First-principles data

CoCu (space group R-3m) by rev-vdW-DF2 (remark: doubtful: it includes the strain energy of another functional's geometry) → formation enthalpy 0.1 eV atom⁻¹
Ge₅C₇ (space group P3m1) by MACE-MPA-0 (machine-learned potential) → second-order elastic constant C11 193.7 GPa, second-order elastic constant C12 147.4 GPa, second-order elastic constant C13 33.66 GPa, second-order elastic constant C33 124.1 GPa, second-order elastic constant C44 -5.88 GPa
In₂CTe (space group R3m), +0.5% biaxial strain in the (0001) plane by GGA-PBEsol → strain perpendicular to the (0001) plane -0.243 %
NiCu5 (space group C2/m) by PET-OMat-S (machine-learned potential) → volume per atom 12 Å³ per atom